{"formula": "GaAlNAs", "sg": "Pmc21", "xc": "MACE-MPA-0 (machine-learned potential)", "remark": "doubtful: it relaxed to a cell whose proportions differ from the given one's by over 8%", "formation energy [eV per atom]": -0.50}
{"formula": "B1 AgF", "xc": "PET-MAD-S 1.6 (machine-learned potential)", "formation energy [eV per atom]": -1.16, "experiment": "formation enthalpy = -204.6 kJ/mol (298 K)"}
{"formula": "Fe3Co3AsP2", "sg": "Pm", "xc": "LDA", "remark": "doubtful: it includes the strain energy of another functional's geometry", "formation energy [eV per atom]": -0.46}
{"formula": "ordered SnS0.5Se0.5", "sg": "Pmn21", "xc": "rev-vdW-DF2", "formation energy [eV per atom]": -0.53}
{"formula": "Mn2Fe5", "sg": "R-3m", "xc": "r²SCAN", "remark": "doubtful: it includes the strain energy of another functional's geometry", "formation energy [eV per atom]": 0.70}
{"formula": "rock-salt ZnS", "xc": "r²SCAN", "formation energy [eV per atom]": -0.67, "experiment": "ZnS (F-43m): formation enthalpy = -205.98 kJ/mol (298 K, more stable of two crystalline forms)"}
{"formula": "ordered Ba0.5Ca0.5Sb2", "sg": "Pm", "xc": "GGA-PBEsol", "formation energy [eV per atom]": -0.68}
{"formula": "Li2LaSn", "sg": "Fm-3m", "xc": "r²SCAN", "formation energy [eV per atom]": -0.55}
{"formula": "HgSbO2", "sg": "R-3m", "xc": "SevenNet-0 (machine-learned potential)", "remark": "doubtful: it relaxed to a cell whose proportions differ from the given one's by over 8%", "formation energy [eV per atom]": -0.76}
{"formula": "TiS", "sg": "F-43m", "xc": "GGA-PBE", "formation energy [eV per atom]": -0.95, "experiment": "TiS (hexagonal, P63/mmc): formation enthalpy = -269 kJ/mol (298 K)"}
{"formula": "VZrCN", "sg": "R3m", "xc": "rev-vdW-DF2", "remark": "doubtful: it includes the strain energy of another functional's geometry", "formation energy [eV per atom]": -1.13}
{"formula": "TeBr2", "sg": "P42/mnm", "xc": "MACE-MPA-0 (machine-learned potential)", "remark": "doubtful: it includes the strain energy of another functional's geometry", "formation energy [eV per atom]": -0.36}
{"formula": "Co2GeS2Se", "sg": "P21", "xc": "LDA", "remark": "doubtful: it includes the strain energy of another functional's geometry", "formation energy [eV per atom]": -0.54}
{"formula": "ordered Rb0.8Li0.2F", "sg": "R-3m", "xc": "GGA-PBEsol", "formation energy [eV per atom]": -2.62}
{"formula": "Al5N3P2", "sg": "R-3m", "xc": "GGA-PBE", "remark": "doubtful: it includes the strain energy of another functional's geometry", "formation energy [eV per atom]": -0.53}
{"formula": "Ta6GaSn", "sg": "P-6m2", "xc": "PET-OMat-S (machine-learned potential)", "formation energy [eV per atom]": 0.03}
{"formula": "PtIr2CoSi4", "sg": "Pm", "xc": "GGA-PBE", "remark": "doubtful: it includes the strain energy of another functional's geometry", "formation energy [eV per atom]": -0.65}
{"formula": "In6Se5S", "sg": "Cm", "xc": "PBE+D3", "remark": "doubtful: it includes the strain energy of another functional's geometry", "formation energy [eV per atom]": -0.54}
{"formula": "Li2NbAsO6", "sg": "R3", "xc": "MACE-MPA-0 (machine-learned potential)", "formation energy [eV per atom]": -2.12}
{"formula": "CoAgCu", "sg": "P3m1", "xc": "r²SCAN", "remark": "doubtful: it includes the strain energy of another functional's geometry", "formation energy [eV per atom]": 0.27}
{"formula": "Mg2HgZn3S6", "sg": "P3m1", "xc": "GGA-PBEsol", "formation energy [eV per atom]": -0.90}
{"formula": "CaZn5O6", "sg": "P3m1", "xc": "r²SCAN", "formation energy [eV per atom]": -1.81}
{"formula": "LiMnGe2O6", "sg": "C222", "xc": "PBE+U", "formation energy [eV per atom]": -2.07}
{"formula": "Cd4Hg2SeS5", "sg": "P3m1", "xc": "LDA", "formation energy [eV per atom]": -0.56}